Calculated properties

Q: What does LDA give for WTi₃O₈ (tungsten titanium oxide) (space group C2/m, No. 12) ((010) in-plane biaxial strain of +0.75%)?
A: The DOS near EF (about ±0.4 eV) is 0.465 states/eV per atom and the maximum atom-resolved spin moment is 0.000 Bohr magnetons.

Task: estimate the LAK result for Cd₅ZnSSe₅ (space group Cm, No. 8) (+1.2% axial strain in the [010] direction).
Answer: hole eff. mass (directional harmonic avg.) 0.316 mₑ

Task: estimate the PET-OMat-S (machine-learned potential) result for ZnAg₃ intermetallic (space group Cmmm, No. 65) (with the lattice vectors of AuAg₃) (remark: without LO-TO splitting).
Answer: highest phonon wavenumber at q = 0 (without LO–TO splitting) 163 cm^-1

Task: estimate the MEAM (force field) result for PdNi₂ intermetallic (space group Immm, No. 71) ((010) in-plane biaxial strain of +2%).
Answer: strain energy per atom 5.470 meV atom⁻¹ and mean in-plane stress σ∥ (positive = tensile) 3.448 GPa

Q: What does PBEsol give for TaNbSe₈ (tantalum niobium selenide) (space group P422, No. 89) ((001) in-plane biaxial strain of +1.6%)?
A: The DOS near EF (about ±0.2 eV) is 0.262 states/eV per atom, the strain energy per atom is 4.580 meV atom⁻¹ and the mean in-plane stress σ∥ (positive = tensile) is 2.051 GPa.

Task: estimate the LDA result for CdHg₄S₅ (cadmium mercury sulfide) (space group I-4m2, No. 119) (uniaxially strained by +4.5% along [110], zero transverse strain).
Answer: strain energy per atom 11.56 meV atom⁻¹ and longitudinal stress in uniaxial tension (+) or compression (−) 3.277 GPa

Q: What does mBJ give for BiScO₃ (bismuth scandium oxide) (space group R3c, No. 161) (remark: doubtful)?
A: The hole eff. mass (directional harmonic avg.) is 2.371 mₑ.

Q: What does optB88-vdW give for Hf₂SeTe₃ (space group P3m1, No. 156) (with the lattice vectors of Mo₂SeTe₃)?
A: The DOS near EF (about ±0.2 eV) is 0.785 states/eV per atom.

Task: estimate the rigid-ion Morse (force field) result for Ge3SiO8 (space group C2/m).
Answer: volume 9.1 Å3/atom

Task: estimate the r2SCAN result for TlBiS₂ (thallium bismuth sulfide) (space group R-3m, No. 166).
Answer: lowest zone-center optical phonon frequency (negative if imaginary) 38.94 cm^-1

Task: estimate the PBE result for Ta₂NbCo₉ intermetallic (space group P-3m1, No. 164) ((10-10) in-plane biaxial strain of +1%).
Answer: c 6.355 Å, theoretical density 11.23 g/cm^3, average nearest-neighbor distance 2.562 Å, min. Ta–1NN distance 2.562 Å, longest Ta–neighbour distance in the first coordination sphere 2.594 Å and εzz (z normal to the (10-10) plane) -0.658 %

Task: estimate the Stillinger-Weber (force field) result for Hg₃S₂Te (space group P3m1, No. 156).
Answer: volume 27.6 Å3/atom

Q: What does MACE-MPA-0 (machine-learned potential) give for Mg3Zn3Al4N8 (space group C2) (-3% uniaxial strain along [010])?
A: The strain energy per atom is 5.741 meV atom⁻¹ and the longitudinal stress in uniaxial tension (+) or compression (−) is -5.364 GPa.

Task: estimate the PBE result for TmSb (thulium antimonide) (space group P6₃/mmc, No. 194).
Answer: theoretical density 7.779 g/cm^3, average nearest-neighbor distance 3.150 Å, a-axis length 4.291 Å, c 7.783 Å and minimum pair distance r_min around Tm sites 3.150 Å

Task: estimate the optB88-vdW result for Co₅O₈ (cobalt oxide) (space group F-43m, No. 216).
Answer: total magnetic moment per atom 0.39 Bohr magnetons per atom

Q: What does PBE0@PBE give for Mg2CdZnSe4 (space group Pm) (+1% uniaxial strain along [100])?
A: The computed bandgap energy is 3.07 eV.